Simulation summary

With r2SCAN ΔSCF, we obtain for an O atom (neighbours Ga at 1.83 Å (which has 4 O), Zn at 1.96 Å (4 O), In at 2.06 Å (5 O)) in amorphous InGaZnO4 of low density (5.53 g/cm³) (defect-free, quenched sample 4) (remark: not checked against measurements; a learned potential made the glass) a core-level O 1s binding-energy shift (relative to its element's mean in the defect-free film) of -0.23 eV.
With HSE06 ΔSCF on r2SCAN+rVV10 geometries, we obtain for an O atom (in C2F3O2; bonded to C, and to Hf of the surface; one of 2 alike) of reacted CF3COOH (split into C2F3O2 (on Hf) and H (on O)) on a-HfO2 functionalized with OH at 6.7 groups/nm² (0.84 nm⁻² coverage) (remark: not checked against measurements; one small patch, and a learned potential made the glass; other products may be lower) a core-level O 1s binding-energy shift (relative to O bonded to C in gaseous CF3COOH) of -2.64 eV.
With r2SCAN ΔSCF, we obtain for an O atom (neighbours Ga at 1.83 Å (which has 4 O), Zn at 1.85 Å (3 O), Zn at 1.94 Å (3 O); 2.5 Å from the defect) at an O vacancy holding one H (charge +1; as H on metal; the missing O was bonded to 2 Ga and 1 Zn; nearest metals Ga at 1.8 Å, Zn at 2.3 Å, Ga at 2.3 Å, Zn at 3.1 Å and Ga at 3.1 Å) in amorphous In-Ga-Zn-O (In:Ga:Zn = 1:3:6) (remark: not checked against measurements; a learned potential made the glass; without the cell's charged background, about 0.2 eV higher per unit of positive charge) a core-level O 1s binding-energy shift (relative to its element's mean in the defect-free film) of 0.32 eV.
Calculations on an O atom (bonded to C, and to Ru of the surface; one of 2 alike) of intact adsorbed CoCp(CO)2 on Ru(0001) (clean surface) (0.99 nm⁻² coverage) with PBEsol ΔSCF on r2SCAN+rVV10 geometries (remark: not checked against measurements; at best metastable, as a reacted form is lower) yield a core-level O 1s binding-energy shift (relative to O bonded to C in gaseous CoCp(CO)2, after adding the adsorbate-free surface's work function) of -3.02 eV.
Calculations on an O atom (in Cl3HHfInO2; bonded to H and In; accepting an H bond from O) of the adsorbed product of the step In-O-H* + HfCl4 → In-O-HfCl3* + HCl (earlier: InMe3 binds at O-H and loses Me as CH4, then H2O replaces the grafted group's Me with OH, releasing CH4 (twice)) on silanol-terminated SiO2 (α-cristobalite, (101) face) with 4.9 single ≡Si–OH sites per nm² (0.61 nm⁻² coverage) with r2SCAN ΔSCF on r2SCAN+rVV10 geometries (remark: not checked against measurements; the product may have lower forms) yield a core-level O 1s binding-energy shift (relative to O bonded to 2 H in gaseous H2O) of -2.17 eV, an initial-state part of the O 1s shift (relative to O bonded to 2 H in gaseous H2O) of 0.42 eV and a final-state (screening) part of the O 1s shift (relative to O bonded to 2 H in gaseous H2O) of -2.59 eV.
With LAK ΔSCF on r2SCAN geometries, we obtain for an O atom (neighbours Ga at 1.81 Å (which has 4 O), Ga at 1.97 Å (5 O), In at 2.10 Å (5 O); 2.43 Å from the defect) at interstitial H (charge -1; as H on metal; nearest metals Ga at 1.5 Å, Ga at 2.5 Å, In at 2.5 Å, Ga at 3.0 Å and Ga at 3.2 Å) in indium gallium oxide (amorphous, 1 In per 5 Ga) (remark: not checked against measurements; a learned potential made the glass; usually not the lowest form at this charge; includes a lasting rearrangement of the glass; without the cell's charged background, about 0.2 eV higher per unit of positive charge) a core-level O 1s binding-energy shift (relative to its element's mean in the defect-free film) of -0.68 eV.
With PBEsol ΔSCF on r2SCAN+rVV10 geometries, we obtain for an O atom (in OH; bonded to H, and to 3 Co of the surface) of reacted MeSO3H (split into CH3O2S (on Co) and OH (on Co)) on bare Co(0001) (coverage 1.19 per nm²) (remark: not checked against measurements; other products may be lower) a core-level O 1s binding-energy shift (relative to O bonded to H and S in gaseous MeSO3H, after adding the adsorbate-free surface's work function) of -3.40 eV.
Calculations on Si on Ga's site in β-Ga2O3 (C2/m) (charge +1, on the Ga site with 4 O at 1.84 to 1.87 Å, atom: O with 1 Si at 1.66 Å and 1 Ga at 2.07 Å, 1.7 Å from the defect) with HSE06 ΔSCF on r2SCAN geometries (remark: such values missed their lab check) yield a core-level O 1s binding-energy shift (relative to the same site in the perfect crystal) of 0.70 eV and a core-level O 1s binding-energy shift (relative to the mean over O's sites in the perfect crystal) of 0.80 eV.
Calculations on a hydroxyl's O at an O vacancy holding two H (charge +2) in amorphous In-Ga-Zn oxide (In:Ga:Zn = 2:1:1) with LAK ΔSCF on r2SCAN geometries (remark: a learned potential made the glass; without the cell's charged background, about 0.2 eV higher per unit of positive charge; some sites include a lasting rearrangement of the glass) yield a core-level O 1s binding-energy shift (relative to its element's mean in the defect-free film, mean over 7 sites) of 1.84 eV, a core-level O 1s binding-energy shift (relative to its element's mean in the defect-free film, lowest of 7 sites) of 1.33 eV and a core-level O 1s binding-energy shift (relative to its element's mean in the defect-free film, highest of 7 sites) of 2.27 eV.
With r2SCAN ΔSCF on HSE06 geometries, we obtain for an O atom (bonded to 2 Si at 1.64 to 1.65 Å with an angle of 142°; 6.2 Å into the amorphous SiO2 from the interface at the Ga face (0001) of GaN) in a stack of GaN with SiO2 films on its polar faces (remark: atoms' shifts narrowly missed their lab check; one small model of the interface) a core-level O 1s binding-energy shift (relative to the mean line inside the amorphous SiO2) of 0.16 eV.
Calculations on an O atom (bonded to 3 Hf at 2.08 to 2.17 Å; 0.8 Å into the amorphous HfO2 from the interface) in a stack of all-amorphous HfO2-on-In3GaZn2O8 stack with r2SCAN ΔSCF on HSE06 geometries (remark: atoms' shifts narrowly missed their lab check; one small model of the interface; includes this model's interface dipole) yield a core-level O 1s binding-energy shift (relative to the mean line inside the amorphous In3GaZn2O8) of -0.04 eV.
With PBEsol ΔSCF on HSE06 geometries, we obtain for an O atom (bonded to 3 Al at 1.80 to 1.94 Å; 2.4 Å from the defect's centre; 2.7 Å into the amorphous Al2O3 from the interface) at an O vacancy (charge 0; 3.1 Å into the amorphous Al2O3 from the interface) in a stack of amorphous ZrO2 on amorphous Al2O3 (remark: atoms' shifts narrowly missed their lab check; one small model of the interface; includes a wider rearrangement of the stack; includes this model's interface dipole) a core-level O 1s binding-energy shift (relative to the mean line inside the amorphous ZrO2 without the defect) of 0.48 eV, an initial-state part of the O 1s shift (relative to the mean line inside the amorphous ZrO2 without the defect) of -0.36 eV and a final-state (screening) part of the O 1s shift (relative to the mean line inside the amorphous ZrO2 without the defect) of 0.84 eV.